First-principles data

[PET-MAD-S 1.6 (machine-learned potential)] SnPb₇ (Pmm2, #25), under 2 GPa: mean atomic volume = 38.4 Å3/atom
[DFT (PBEsol)] SrSnS₃ (Pnma, #62): mean atomic volume = 22.2 Å3/atom
[MACE-MPA-0 (machine-learned potential)] HgZnO₂ (Cmmm, #65), +3.6% axial strain in the [100] direction: mean atomic volume = 16.2 Å3/atom
[PET-OMat-S+D3(BJ) (machine-learned potential)] HgZnNCl (P3m1, #156): mean atomic volume = 21.0 Å3/atom
[DFT (PBE)] BaSrAl8 (Cmmm), +0.8% uniaxial strain along [100]: mean atomic volume = 23.1 Å3/atom
[PET-OMat-S (machine-learned potential)] WNb (Cmmm, #65): mean atomic volume = 17.1 Å3/atom
[PET-MAD-S 1.6 (machine-learned potential)] Y3Sc2AlN6 (P3m1), P3m1 order with 29% unlike pairs: mean atomic volume = 12.5 Å3/atom
[MACE-MPA-0 (machine-learned potential)] In₂GaAlO₆ (P6̄m2, #187), (0001) plane strained biaxially by -3%: mean atomic volume = 11.2 Å3/atom